cubic MgZn3Se4 (P-43m, #215), point defect Ta_Mg, chemically ordered alloy
functional: DFT-r2SCAN
net atomic charge of Ta from Bader analysis, defect charge state +3: 1.93 e
net atomic charge of Ta from Bader analysis, defect charge state +2: 1.75 e
net atomic charge of Ta from Bader analysis, defect charge state +1: 1.51 e